{"formula": "monoclinic ZrO₂", "sg": "P2₁/c", "case": "uniaxial strain ε = +0.75% along [010]", "xc": "rigid-ion Morse (force field)", "E_strain [meV per atom]": 0.633, "uniaxial normal stress (compression negative) [GPa]": 2.355}
{"formula": "thortveitite-type Mg₂As₂O₇", "case": "(001) in-plane biaxial strain of +2%", "xc": "SevenNet-0 (machine-learned potential)", "E_strain [meV per atom]": 3.989, "average of the two in-plane principal stresses (tension taken as positive) [GPa]": 2.547}
{"formula": "α-Fe", "case": "uniaxial strain ε = -2.4% along [001]", "xc": "PET-OMat-S (machine-learned potential)", "E_strain [meV per atom]": 3.568, "uniaxial normal stress (compression negative) [GPa]": -4.267}
{"formula": "CdZn₅O₆", "sg": "Pmm2", "case": "ε_biax = +2.4% in the (001) plane, all other strains zero", "xc": "DFT (PBE)", "remark": "doubtful", "E_strain [meV per atom]": 10.99}
{"formula": "monoclinic Cr₃Te₄", "case": "(010) in-plane biaxial strain of -2%", "xc": "PET-OMat-S (machine-learned potential)", "E_strain [meV per atom]": 5.045, "average of the two in-plane principal stresses (tension taken as positive) [GPa]": -1.637}
{"formula": "ordered Cd₀.₅Hg₀.₅S₀.₅Se₀.₅", "sg": "P3m1", "case": "uniaxial strain ε = +1.5% along [112̄0]", "xc": "DFT (PBE)", "E_strain [meV per atom]": 0.722, "uniaxial normal stress (compression negative) [GPa]": 0.602}
{"formula": "HfCl4", "sg": "P2/c", "case": "+1.5% biaxial strain in the (001) plane, other dimensions held", "xc": "DFT-LDA", "E_strain [meV per atom]": 1.190, "average of the two in-plane principal stresses (tension taken as positive) [GPa]": 0.462}
{"formula": "Cu₂HgSiSe₄", "sg": "I4̄", "case": "ε_biax = -2.4% in the (001) plane, all other strains zero", "xc": "DFT (PBE)", "E_strain [meV per atom]": 12.08}
{"formula": "TiMo6", "sg": "Fmmm", "case": "-2.4% biaxial strain in the (010) plane, other dimensions held", "xc": "EAM (force field)", "E_strain [meV per atom]": 33.11, "average of the two in-plane principal stresses (tension taken as positive) [GPa]": -14.81}
{"formula": "LaScB₂O₆", "sg": "R3̄", "case": "uniaxial strain ε = -0.75% along [112̄0]", "xc": "MACE-MPA-0 (machine-learned potential)", "E_strain [meV per atom]": 0.295, "uniaxial normal stress (compression negative) [GPa]": -1.028}
{"formula": "ordered W₀.₅Mo₀.₅N", "sg": "P3m1", "case": "(0001) in-plane biaxial strain of -1.2%", "xc": "PET-MAD-S 1.6 (machine-learned potential)", "E_strain [meV per atom]": 1.980, "average of the two in-plane principal stresses (tension taken as positive) [GPa]": -2.220}
{"formula": "ordered YSc₀.₅In₀.₅N₂", "sg": "R3m", "case": "applied [11̄00]–[0001] shear of +2.25%", "xc": "SevenNet-0+D3(BJ) (machine-learned potential)", "E_strain [meV per atom]": 1.608, "shear component of the stress tensor [GPa]": 1.738}